H1 La1 S1 [P4/nmm], (100) surface, 4.1 Å thick by DFT-r2SCAN → surface energy 0.8 J/m²
Mo1 Ru1 [P-6m2], (11-20) surface, 6.9 Å thick by DFT-PBE → surface energy 2.6 J/m²
CuPt-ordered InAlP2, (11-20) surface, 6.1 Å thick by DFT-PBE → surface energy 0.7 J/m²
Nb1 P1 Se1 [Immm], (100) surface, 6.9 Å thick by DFT-PBE (remark: doubtful: it includes the strain energy of another functional's geometry) → surface energy 1.2 J/m²
Sn3CGe2 [P3m1], (11-20) surface, 4.1 Å film by DFT-r2SCAN → surface energy 0.5 J/m²
In2 Zn1 [I4/mcm], (101) surface, 6.6 Å thick by DFT-PBE → surface energy 0.4 J/m²
Co1 O1 Pt1 Se1 [R3m], (11-20) surface, 7.9 Å thick by DFT-PBE → surface energy 0.4 J/m²
Ta1 W1 [Cmmm], (010) surface, 6.9 Å thick by RPBE (remark: doubtful: it includes the strain energy of another functional's geometry) → surface energy 2.6 J/m²
tetragonal ZrO2, (100) surface, 5.3 Å thick by DFT (LDA) → surface energy 2.0 J/m²; vs observed: ZrO2 (tetragonal, P42/nmc): mean surface energy 0.9 J/m² (nanostructure, surface enthalpy, nanocrystalline samples, area from XRD crystallite size, oxide melt solution calorimetry)
Hg2 S1 Te2 Zn1 [Imm2], (010) surface, 6.6 Å thick by SevenNet-0 (machine-learned potential) → surface energy 0.1 J/m²
NiCu2 [Fm-3m], (110) surface, 7.5 Å film by r2SCAN+rVV10 → surface energy 1.7 J/m²
As2 Ga1 In1 [Pmn2_1], (100) surface, 6.2 Å thick by DFT-PBEsol → surface energy 0.6 J/m²
RbTlO [P4/nmm], (100) surface, 5.1 Å film by SevenNet-l3i5+D3(BJ) (machine-learned potential) → surface energy 0.2 J/m²
H3 Li2 Rb1 [P-3m1], (11-20) surface, 10.0 Å thick by DFT-r2SCAN (remark: doubtful: it includes the strain energy of another functional's geometry) → surface energy -0.2 J/m²
Fe5 Ni1 [Cmmm], (010) surface, 7.8 Å thick by DFT-PBEsol → surface energy 2.7 J/m²
NiSi2 [Fm-3m], (111) surface, 12.4 Å film by DFT-PBEsol → surface energy 1.2 J/m²
cubic ZnS, (110) surface, 5.7 Å thick by PBEsol+D3 (remark: doubtful: it includes the strain energy of another functional's geometry) → surface energy 0.8 J/m²
Al1 As1 In2 Sb2 [P3m1], (11-20) surface, 6.6 Å thick by DFT (LDA) (remark: doubtful: it includes the strain energy of another functional's geometry) → surface energy 0.6 J/m²
rock-salt CaO [Fm-3m], (110) surface, 13.7 Å film by rigid-ion Morse (force field) → surface energy 1.5 J/m²; vs observed: CaO (Fm-3m): mean surface energy 1.31 J/m² (298 K, surface enthalpy)
2H-CuGaO2 [P6_3/mmc], (11-20) surface, 6.0 Å thick by DFT-PBE → surface energy 0.8 J/m²
Co1 Ni1 Pd1 [P3m1], (11-20) surface, 3.9 Å thick by DFT-PBE → surface energy 1.8 J/m²
Te2Se [C2], (100) surface, 10.8 Å film by PBE+D3 → surface energy 0.3 J/m²
Mo1 W5 [Cmmm], (010) surface, 6.7 Å thick by optB88-vdW (remark: doubtful: it includes the strain energy of another functional's geometry) → surface energy 3.4 J/m²
Mo1 Ni1 Ti1 W1 [F-43m], (110) surface, 4.4 Å thick by SevenNet-0 (machine-learned potential) → surface energy 2.1 J/m²
Cu1 O2 Pt1 [Pmna], (110) surface, 8.2 Å thick by DFT-r2SCAN (remark: doubtful: it includes the strain energy of another functional's geometry) → surface energy 1.5 J/m²
Ag1 Co1 [R-3m], (11-20) surface, 9.5 Å thick by PET-OMat-S (machine-learned potential) → surface energy 1.0 J/m²
gray antimony (Sb), (10-11) surface, 7.2 Å thick by PET-OMAD-S (machine-learned potential) → surface energy 0.3 J/m²
hcp Re [P6_3/mmc], (11-20) surface, 11.0 Å thick by SevenNet-l3i5 (machine-learned potential) → surface energy 2.8 J/m²
Al2 Li1 Ni1 [Fm-3m], (110) surface, 6.2 Å thick by DFT-PBEsol (remark: doubtful: it includes the strain energy of another functional's geometry) → surface energy 1.4 J/m²
Bi1 Pb1 [P4/mmm], (110) surface, 7.5 Å thick by DFT-PBE → surface energy 0.4 J/m²
O4 Ti1 Zr1 [I-4m2], (100) surface, 7.8 Å thick by PET-MAD-S 1.6+D3(BJ) (machine-learned potential) → surface energy 1.0 J/m²
zinc-blende InSb [F-43m], (110) surface, 6.9 Å film by DFT-PBE (remark: doubtful: it includes the strain energy of another functional's geometry) → surface energy 0.4 J/m²